Calculated properties

Formula  Symmetry  Case  Theory  Remark  Result
non-crystalline In–Ga–Zn oxide with [In]:[Ga]:[Zn] = 2:3:1  -  O atom (bonded to 2 Ga and 1 Zn; 3.95 Å from the defect) at interstitial H (charge -1; as H on metal; nearest metals Ga at 1.6 Å, Zn at 1.7 Å, Ga at 2.5 Å, Ga at 3.0 Å and In at 3.0 Å)  HSE06 on r²SCAN geometries  such values missed their lab check; a learned potential made the glass; usually not the lowest form at this charge; includes a lasting rearrangement of the glass  NQCC C_Q for ¹⁷O 5.73 MHz
amorphous InGaZnO$_{4}$ generated with a cooling rate of 3 K/ps  -  Zn atom (bonded to 4 O; 2.43 Å from the defect) at interstitial H (charge +1; as a hydroxyl; nearest metals Zn at 2.4 Å, In at 2.6 Å, In at 2.7 Å, In at 2.8 Å and In at 2.8 Å)  r2SCAN  such values missed their lab check; a learned potential made the glass  ⁶⁷Zn quadrupolar coupling constant C_Q 27.9 MHz; electric-field-gradient (EFG) asymmetry η 0.22
reaction Ru(CH2CHCHCH2)(PhEt)* → Ru(CH2CHCHCH)(PhEt)* + H* on Ru(0001) precovered with 3.8 NH per nm²  -  1.59 nm² cell, PhEt: ethylbenzene  rev-vdW-DF2  this method missed its lab check on clean surfaces' barriers  E$_{a}$ from the adsorbed reactant 0.41 eV; apparent activation energy relative to the gas-phase reactant -1.69 eV; difference in gas-referenced transition-state energy between the covered and clean surfaces (covered − clean) 1.21 eV
alpha-quartz SiO$_{2}$  P3$_{2}$21  magnesium substituting for silicon neighboring an oxygen vacancy (Mg$_{\mathrm{Si}}$–V$_{\mathrm{O}}$), charge -1, spin 1/2, about C1 symmetry, nucleus: O with 2 Si at 1.62 Å, 1.62 Å from the atom with the most spin  HSE06  -  ¹⁷O principal hyperfine coupling constant (smallest in magnitude) -74.6 MHz; intermediate-magnitude principal value of the ¹⁷O hyperfine tensor -75.5 MHz; largest-magnitude principal value of the ¹⁷O hyperfine tensor -95.2 MHz; core contribution to the ¹⁷O Fermi contact term 3.59 MHz
Th at the Σ7 symmetric tilt GB with (321) boundary plane and [$\bar{1}$11] rotation axis in fcc Ir  -  substituting for Ir 0.5 Å from the boundary plane, one solute atom per 0.83 nm²  r2SCAN  this method missed its lab check  dopant or impurity segregation energy, bulk Ir substitutional site as zero (negative if trapped) -1.14 eV
Al(CH3CH(CH2)CH3)3F adsorbed on Al-terminated Al3Ti(110)  -  -  rev-vdW-DF2  -  net QTAIM charge on the adsorbate -1.03 e; work-function difference between the surface with and without the adsorbate, one adsorbate per 1.87 nm² 0.17 eV; highest unscaled harmonic adsorbate frequency ω$_{max}$ 3002 cm^-1
non-crystalline Ga-Zn oxide of metal composition Ga:Zn = 1:2  -  O atom (bonded to 4 Zn at 1.95 to 1.99 Å), defect-free, quenched sample 2  LAK on r²SCAN geometries  such values missed their lab check; a learned potential made the glass  NQCC C_Q for ¹⁷O 1.67 MHz
Σ31 (651)[-111] symmetric tilt grain boundary in fcc Cu  -  -  r2SCAN  this method missed its lab check  grain-boundary energy γ$_{GB}$ 0.793 J/m²; area-normalised excess volume 0.24 Å
freestanding ($\bar{1}$01)-oriented monoclinic HfO$_{2}$ (P21/c) thin film with a thickness of 5 cation layers  -  bare  r²SCAN+rVV10  the same calculation in HSE06 missed its lab check; the k-mesh can miss a band edge  mean bulk-based ionization potential (IP) of the top and bottom surfaces 7.13 eV
Mo5Si3  I4/mcm  interstitial Si  r²SCAN + defect scattering theory  not checked against measurements; less reliable, as a host atom has left its site  isotropic average of the dilute-limit defect resistivity per at.% 61.9 μΩ cm per at.%; residual resistivity increase per at.% of defects along [100], dilute limit 53.9 μΩ cm per at.%; Δρ$_{0}$,c per at.% in the dilute limit 77.8 μΩ cm per at.%
[Pb(NO$_{3}$)(OH)(H$_{2}$O)$_{3}$] species in an aqueous medium  -  pentagonal pyramidal, singlet, ligand bound by 2 O; ligand, in any protonation state: nitrate  ωB97M-V/SMD//B3LYP-D4 with 12 explicit outer waters  -  total IAO charge on the outer water molecules 0.00 e
bare Mo(110)  -  Si atom (bonded to O and 3 C) of intact adsorbed SiMe3(OMe), coverage 0.89 per nm²  r²SCAN on r²SCAN+rVV10 geometries  the hole is probably overscreened in this small cell  Q$_{Bader}$ of Si (final state, incl. core-hole charge) 2.15 e; extra electrons in the adsorbate's Bader volumes with the core hole relative to the ground state (overestimate of charge transfer) 0.41